First-principles data

Within DFT (PBEsol), Zr3Ti2Zn (P4/mmm, #123) (remark: without LO-TO splitting) is found to have a highest phonon wavenumber at q = 0 (without LO–TO splitting) of 229 1/cm.

Na4RaP2 (R-3m, #166) (-3% uniaxial strain along [1-100]) was studied in r2SCAN meta-GGA (remark: without LO-TO splitting), where its highest phonon wavenumber at q = 0 (without LO–TO splitting) equals 262 1/cm.

Within r2SCAN meta-GGA, BeMg2Zn2Te5 (R3m, #160) (+1.2% uniaxial strain along [1-100]) (remark: without LO-TO splitting) is found to have a highest phonon wavenumber at q = 0 (without LO–TO splitting) of 467 1/cm.

BaO3 (Aea2, #41) (at 10 GPa) was studied in HSE06 hybrid DFT (remark: without LO-TO splitting), where its highest phonon wavenumber at q = 0 (without LO–TO splitting) equals 1006 1/cm.